| crystal | symmetry | system | theory | result |
|---|---|---|---|---|
| Mg2Au4SiGeS6Se2 | Cm | - | HSE06 | mixing enthalpy with respect to Cm Au2MgSiS3Se and Cm Au2MgGeS3Se 0.664 meV atom⁻¹ |
| Y3NiCu2Al3 | P31m | neutral Al vacancy, 27-atom cell, from the pure elements | PET-OMAD-S (machine-learned potential) | formation energy E_f 2.14 eV |
| Au2Ca4Sr | - | (001)-oriented slab, ~8 Å thick, indexed on the ordered crystal's axes, outermost Ca replaced by Y | PBEsol | WF 2.70 eV |
| Ru4Ba4As3P | I4mm | - | PET-OMat-S (machine-learned potential) | V/N 29.3 Å³/atom |